1. α-quartz SiO2(0001) with 9.7 geminal silanols per nm², surface O atom (bonded to H and Si, and to Al of the adsorbate; donating an H bond to O; 0.1 Å above the adsorbate-free surface's top heavy atom) beside intact adsorbed AlEt3, coverage 0.70 per nm²: HSE06 ΔSCF on r2SCAN+rVV10 geometries (remark: its lab check passed, but had no case like this) O 1s binding energy (referenced to the vacuum level of the adsorbate-free surface, calibrated to one measured line) 539.00 eV, XPS chemical shift of O 1s from the substrate component 1.02 eV
2. amorphous InGaZnO$_{4}$ surface at a coverage of 6.9 OH per nm², surface O atom (bonded to H, Ga and In; donating an H bond to O; 2.7 Å below the surface's top heavy atom): PBEsol ΔSCF on r2SCAN+rVV10 geometries (remark: its lab check passed, but had no case like this; one small patch, and a learned potential made the glass; the surface is metastable, as it has a lower form) E$_{B}$(O 1s) (E$_{vac}$ = 0, calibrated to one experimental line) 535.96 eV, XPS chemical shift of O 1s from the substrate component 1.31 eV